{"compound": "BaMnCuAsTe", "space_group": "P4/nmm", "method": "r2SCAN+rVV10", "net magnetization [Bohr magnetons per atom]": 0.00}
{"compound": "Sn2NbTe6", "space_group": "P2/m", "method": "r2SCAN+rVV10", "net magnetization [Bohr magnetons per atom]": 0.00}
{"compound": "HfRu5Cu2", "space_group": "Pma2", "method": "r2SCAN", "remark": "the magnetic order is undecided", "net magnetization [Bohr magnetons per atom]": 0.01}
{"compound": "Co2GeTe5", "space_group": "Pnnm", "method": "r2SCAN+rVV10", "net magnetization [Bohr magnetons per atom]": 0.26}